Simulation summary

When HfCl4 adsorbed on a full inhibitor layer of 3-hexyne (bound by hexyne + H* → C6H11*; 2.8 per nm²) on Cu₂O(100) with 5.6 bridging OH/nm² (model of native copper oxide) (supercell area of 1.43 nm²) is calculated with optB88-vdW//r2SCAN+rVV10 (remark: not checked against measurements; includes a rearrangement of the surface; it binds more strongly between the inhibitors), the molecular adsorption energy, E(surface + molecule) − E(surface) − E(molecule) is -1.06 eV.
When H2 adsorbed on wurtzite CoO(0001) with 5.7 bridging OH per nm² (a model of cobalt's native oxide), carrying the product of MoO2Cl2 → MoO2Cl* + Cl* (supercell area of 1.40 nm²) is calculated with optB88-vdW//r2SCAN+rVV10 (remark: not checked against measurements; this method nearly closes the oxide's gap), the molecular adsorption energy, E(surface + molecule) − E(surface) − E(molecule) is -0.08 eV.
We ran rev-vdW-DF2//r2SCAN+rVV10 on diethylzinc adsorbed on a full inhibitor layer of aniline (bound by aniline + OH* → C6H6N* + H2O; 4.5 per nm²), less one molecule per cell, on a-Al₂O₃ slab with 7.2 surface OH per nm² (supercell area of 1.11 nm²) (remark: not checked against measurements; crowded by its periodic images; one patch of a glass that a learned potential made; the slab has a lower form) and found that its molecular adsorption energy, E(surface + molecule) − E(surface) − E(molecule) is -0.49 eV.
We ran r2SCAN+rVV10 on tetrakis(dimethylamido)hafnium adsorbed on a full inhibitor layer of benzenethiol (bound by PhSH → C6H5S* + ½ H2; 2.0 per nm²) on W(110) (clean surface) (supercell area of 1.48 nm²) (remark: not checked against measurements) and found that its molecular adsorption energy, E(surface + molecule) − E(surface) − E(molecule) is -0.89 eV.
When tetrakis(dimethylamido)hafnium adsorbed on a full inhibitor layer of aniline (bound by aniline + OH* → C6H6N* + H2O; 4.6 per nm²) on hydroxylated monoclinic HfO₂(1̄11) surface with 2.3 terminal and 2.3 bridging OH groups per nm² (supercell area of 1.31 nm²) is calculated with rev-vdW-DF2//r2SCAN+rVV10 (remark: not checked against measurements), the molecular adsorption energy, E(surface + molecule) − E(surface) − E(molecule) is -0.55 eV.
When HfCl4 adsorbed on a full inhibitor layer of butyltrihydroxysilane (bound by Si(nBu)(OH)3 → SiC4H11O3* + ½ H2; 5.4 per nm²) on Cu(111) (clean surface) (supercell area of 1.48 nm²) is calculated with optB88-vdW//r2SCAN+rVV10 (remark: not checked against measurements; the reference layer relaxed to a lower form), the molecular adsorption energy, E(surface + molecule) − E(surface) − E(molecule) is -0.37 eV.
We ran optB88-vdW//r2SCAN+rVV10 on dicarbonyl(methylcyclopentadienyl)(nitrosyl)molybdenum adsorbed on OH-terminated a-MoO₃ (4.1 OH/nm²) as a model for molybdenum native oxide (supercell area of 1.46 nm²) (remark: not checked against measurements; one patch of a glass that a learned potential made) and found that its molecular adsorption energy, E(surface + molecule) − E(surface) − E(molecule) is -1.28 eV.
We ran RPBE//r2SCAN+rVV10 on tricarbonyl(trimethylenemethane)ruthenium adsorbed on Ru(0001) with 1 ML of H in fcc hollow sites (supercell area of 1.01 nm²) (remark: not checked against measurements) and found that its molecular adsorption energy, E(surface + molecule) − E(surface) − E(molecule) is 0.29 eV.
We ran rev-vdW-DF2//r2SCAN+rVV10 on H2 adsorbed on Si(100)-(2×1), with one H on each dimer atom, carrying the product of Mo(MeCp)(CO)2(NO) → Mo(MeCp)(CO)(NO)* + CO (supercell area of 1.18 nm²) (remark: not checked against measurements) and found that its molecular adsorption energy, E(surface + molecule) − E(surface) − E(molecule) is -0.07 eV.
When dicarbonyl(cyclopentadienyl)cobalt adsorbed on a full inhibitor layer of aniline (bound by aniline → C6H6N* + ½ H2; 2.0 per nm²), less one molecule per cell, on Co(0001) (clean surface) (supercell area of 1.47 nm²) is calculated with rev-vdW-DF2//r2SCAN+rVV10 (remark: not checked against measurements), the molecular adsorption energy, E(surface + molecule) − E(surface) − E(molecule) is -2.72 eV.
When Co(CO)3(NO) adsorbed on a full inhibitor layer of (dimethylamino)trimethylsilane (bound by SiMe3(NMe2) + H* → SiC3H9* + C2H7N; 2.8 per nm²), less one molecule per cell, on a-SiO₂ slab with 4.1 surface OH per nm² (supercell area of 1.45 nm²) is calculated with rev-vdW-DF2//r2SCAN+rVV10 (remark: not checked against measurements; one patch of a glass that a learned potential made; the slab has a lower form), the molecular adsorption energy, E(surface + molecule) − E(surface) − E(molecule) is -0.45 eV.
When MoOCl4 adsorbed on Rh(111) (clean surface) (supercell area of 0.99 nm²) is calculated with rev-vdW-DF2//r2SCAN+rVV10 (remark: this method missed its lab check on desorption; a lower, reacted state exists; its electronic state is in doubt; r2SCAN+rVV10's magnetism here may be an artefact), the molecular adsorption energy, E(surface + molecule) − E(surface) − E(molecule) is -3.27 eV.
When H2 adsorbed on a full inhibitor layer of butyltrihydroxysilane (bound by Si(nBu)(OH)3 → SiC4H11O3* + ½ H2; 5.6 per nm²) on clean TiN(100) (supercell area of 1.78 nm²) is calculated with optB88-vdW//r2SCAN+rVV10 (remark: r2SCAN+rVV10 missed its lab check on layers' densities and losses), the molecular adsorption energy, E(surface + molecule) − E(surface) − E(molecule) is -0.07 eV.
We ran ωB97M-V//r2SCAN+rVV10 on bis(ethylcyclopentadienyl)ruthenium adsorbed on a full inhibitor layer of (dimethylamino)trimethylsilane (bound by SiMe3(NMe2) + H* → SiC3H9* + C2H7N; 2.5 per nm²) on amorphous Si₂N₂O surface terminated with 1.7 NH₂, 3.4 OH and 3.4 NH groups per nm² (supercell area of 1.18 nm²) (remark: not checked against measurements; one patch of a glass that a learned potential made; the slab has a lower form) and found that its molecular adsorption energy, E(surface + molecule) − E(surface) − E(molecule) is -0.79 eV.
When H2 adsorbed on AlN(0001), with NH2 on three in four of the top Al atoms and NH3 on the rest, carrying the product of RuCpEt(CO)2 → Ru(C5H5)Et(CO)* + CO (supercell area of 1.00 nm²) is calculated with HSE06-D3(BJ)//r2SCAN+rVV10 (remark: not checked against measurements; the polar slab has an unscreened field; the precursor's own reaction is doubtful), the molecular adsorption energy, E(surface + molecule) − E(surface) − E(molecule) is -0.10 eV.
We ran r2SCAN+rVV10 on Mo(CO)6 adsorbed on a full inhibitor layer of iodoethane (bound by EtI → C2H5* + I*; 2.6 per nm²), less one molecule per cell, on Mo(110) (clean surface) (supercell area of 1.54 nm²) (remark: not checked against measurements; it binds more strongly between the inhibitors) and found that its molecular adsorption energy, E(surface + molecule) − E(surface) − E(molecule) is -0.68 eV.
We ran optB88-vdW//r2SCAN+rVV10 on tricarbonyl(trimethylenemethane)ruthenium adsorbed on a full inhibitor layer of butylphosphonic acid (bound by BuPO3H2 + OH* → PC4H10O3* + H2O; 4.7 per nm²) on a-Ta₂O₅ slab with 4.7 surface OH per nm² (supercell area of 1.27 nm²) (remark: not checked against measurements; one patch of a glass that a learned potential made; the slab has a lower form) and found that its molecular adsorption energy, E(surface + molecule) − E(surface) − E(molecule) is -0.72 eV.
When butanal adsorbed on bare cubic-phase TaN(100) with a distortion (supercell area of 1.54 nm²) is calculated with rev-vdW-DF2//r2SCAN+rVV10 (remark: not checked against measurements; a bond of the adsorbed molecule is much longer than in the gas; its electronic state is in doubt; the ideal slab's distortion is peculiar to this cell), the molecular adsorption energy, E(surface + molecule) − E(surface) − E(molecule) is -2.28 eV.
We ran rev-vdW-DF2//r2SCAN+rVV10 on HfCl4 adsorbed on a full inhibitor layer of trimethoxy(propyl)silane (bound by Si(nPr)(OMe)3 + H* → SiC5H13O2* + CH4O; 2.0 per nm²), less one molecule per cell, on amorphous WO₃ with an OH density of 4.1 nm⁻², as a model of native W oxide (supercell area of 1.46 nm²) (remark: not checked against measurements; one patch of a glass that a learned potential made) and found that its molecular adsorption energy, E(surface + molecule) − E(surface) − E(molecule) is -1.30 eV.
When (cyclopentadienyl)trimethoxohafnium adsorbed on clean (001) surface of C54-TiSi₂ (supercell area of 1.57 nm²) is calculated with r2SCAN+rVV10 (remark: not checked against measurements; the slab has a lower form), the molecular adsorption energy, E(surface + molecule) − E(surface) − E(molecule) is -3.54 eV.
We ran optB88-vdW//r2SCAN+rVV10 on bis(ethylcyclopentadienyl)ruthenium adsorbed on a full inhibitor layer of (dimethylamino)trimethylsilane (bound by SiMe3(NMe2) + H* → SiC3H9* + C2H7N; 2.8 per nm²), less one molecule per cell, on hydroxylated (0001) surface of wurtzite ZnO with 5.6 bridging OH groups per nm² (supercell area of 1.44 nm²) (remark: not checked against measurements; the polar slab has an unscreened field) and found that its molecular adsorption energy, E(surface + molecule) − E(surface) − E(molecule) is -1.21 eV.